Calculated properties

rev-vdW-DF2//r²SCAN+rVV10 run on (111) surface of aluminum carrying 0.9 Cl per nm² on the terrace, etch step *Al + *Cl → AlCl(g) (the Al is an adatom, and takes Cl from the terrace), simulation cell with a 1.10 nm² cross-section parallel to the surface (remark: not checked against measurements; the saddle may be that of another motion) finished: activation energy Ea = 0.03 eV, reverse barrier from the adsorbed products = 0.06 eV, max_(i<j) (Ej − Ei) along the reaction path, including desorption = 1.07 eV
rev-vdW-DF2//r²SCAN+rVV10 run on silanol-terminated alpha-cristobalite SiO2 (101) surface, 4.9 OH nm⁻², all single silanols, etch step (*O)3Si(OH) + HBr(g) → (*O)3SiBr + H2O(g) (HBr replacing OH), simulation cell with a 1.63 nm² cross-section parallel to the surface (remark: r2SCAN+rVV10 missed its lab check on barriers) finished: E(TS) − E(adsorbed state) = 1.03 eV, ETS relative to the separated reactants = 0.67 eV, reverse barrier from the adsorbed products = 0.86 eV